Y<sub>2</sub>NiAs<sub>2</sub> [P6<sub>3</sub>/mmc, #194], (11-28) surface, no spin; r2SCAN; surface energy 1.21 J/m²
SrCa<sub>3</sub>Pb<sub>2</sub>Sn<sub>2</sub>Po<sub>6</sub>Te<sub>2</sub> [Fmmm, #69], (010) surface; r2SCAN; surface energy 0.27 J/m²
As<sub>4</sub>Te<sub>4</sub> [P2<sub>1</sub>/c, #14], (001) surface; r2SCAN+rVV10; surface energy 0.24 J/m²
CuMn<sub>3</sub>F<sub>8</sub> [C2/m, #12], (001) surface, another cut; r2SCAN+U (remark: may be polar); surface energy 0.49 J/m²